{"compound": "monoclinic HfO₂(-111) with hydroxyl coverages of 2.3 OH/nm² (terminal) and 2.3 OH/nm² (bridging)", "system": "reaction O-H* + AlEt3 → O-AlEt2* + C2H6 (first ligand exchange), periodic surface cell, 1.31 nm²", "method": "HSE06-D3(BJ)//r2SCAN+rVV10", "remark": "not checked against measurements; includes a rearrangement after desorption; other bonds change too", "desorption energy of the gaseous product [eV]": -0.61}
{"compound": "α-cristobalite SiO₂(101) surface with 4.9 single silanol groups per nm²", "system": "surface O atom (bonded to Si, and to Mo of the adsorbate; 0.3 Å below the adsorbate-free surface's top heavy atom) beside the adsorbed product of the step O-SiMe3* + MoO2Cl2 → O-MoO2Cl* + SiMe3Cl (earlier: SiMe3(NMe2) binds at O-H and loses NMe2 as HNMe2), 0.61 nm⁻² coverage", "method": "r2SCAN+rVV10", "remark": "the product may have lower forms", "bond length O-Si [Å]": 1.63, "bond length O-Mo (to the adsorbate) [Å]": 1.86}
{"compound": "InGaZnO4", "space_group": "P2/m", "system": "N on O's site next to N on O's site, Ga and Zn ordered in rows, charge +3, spin 1/2, on the O site with 2 Ga and 2 Zn at a mean 1.99 Å and the O site with 1 Ga and 3 In at a mean 2.15 Å, about Cs symmetry, nucleus: Zn with 3 O at 1.92 to 1.94 Å, 3.22 Å from the atom with the most spin, mean of 2 alike", "method": "r2SCAN on HSE06 geometries", "remark": "the isotropic part lacks core polarization", "isotropic ⁶⁷Zn hyperfine coupling a [MHz]": 6.15, "axial ⁶⁷Zn hyperfine coupling b (A∥ = a + 2b) [MHz]": 1.31}
{"compound": "clean Ru(0001)", "system": "reaction C6H13S* → C6H13* + S* at a full inhibitor layer of hexanethiol (bound by HexSH → C6H13S* + ½ H2; 5.7 per nm²), simulation cell cross-section 1.57 nm²", "method": "transition-state theory on optB88-vdW//r2SCAN+rVV10", "remark": "r2SCAN+rVV10 missed its lab check on layers' densities and losses; the loss may only thin the layer; the product can fall back, so it assumes a further step that takes 1 s; the products may lie far above their lowest places", "log10 of the net rate per site in s⁻¹, ignoring competing reactions (150 °C)": -3.6, "log10 of the net rate per site in s⁻¹, ignoring competing reactions (250 °C)": -2.9, "log10 of the net rate per site in s⁻¹, ignoring competing reactions (350 °C)": -2.4, "log10 of the net rate per site in s⁻¹, ignoring competing reactions (450 °C)": -2.1}
{"compound": "gaseous Ni(dmamp)", "system": "name: (1-dimethylamino-2-methyl-2-propoxo)nickel", "method": "ωB97M-V//ωB97X-D3(BJ)", "remark": "a ground state's spin is unsure", "Ni 4s share of the extra electron's orbital in the relaxed anion [%]": 55, "share of the extra electron's orbital in the relaxed anion that lies outside the free atoms' occupied shells [%]": 33, "root-mean-square radius of the extra electron's orbital in the relaxed anion [Å]": 2.6}
{"compound": "reaction Ti(CH3CH(CH3)O)3(NH3)* → Ti(CH3CH(CH3)OH)(CH3CH(CH3)O)2(NH2)* on N/Ti-terminated TiN(100)", "method": "rev-vdW-DF2", "N-H distance in the transition state (breaking bond) [Å]": 1.43, "O-H distance in the transition state (forming bond) [Å]": 1.15, "magnitude of the transition state's imaginary frequency (rigid slab) [cm-1]": 783, "net Bader charge on the adsorbate in the transition state [e]": -0.33, "zero-point correction to the forward barrier [eV]": -0.12}
{"compound": "clean Ir(111)", "system": "As atom (bonded to 3 Ir of the surface) of reacted AsH3 (split into As (on Ir) and 3 × H (on Ir)), 0.98 nm⁻² coverage", "method": "RPBE ΔSCF on r2SCAN+rVV10 geometries", "remark": "not checked against measurements; other products may be lower", "core-level As 3d5/2 binding-energy shift (relative to As bonded to 3 H in gaseous AsH3, after adding the adsorbate-free surface's work function) [eV]": -2.80}
{"compound": "amorphous Al₂O₃ surface bearing 7.2 OH groups per nm²", "system": "dicarbonyl(methylcyclopentadienyl)(nitrosyl)molybdenum adsorbed on a full inhibitor layer of acetic acid (bound by AcOH + OH* → C2H3O2* + H2O; 5.4 per nm²), simulation cell cross-section 1.11 nm²", "method": "optB88-vdW//r2SCAN+rVV10", "remark": "not checked against measurements; one patch of a glass that a learned potential made; the reference layer relaxed to a lower form; the slab has a lower form", "molecular adsorption energy (negative if bound) [eV]": -0.83}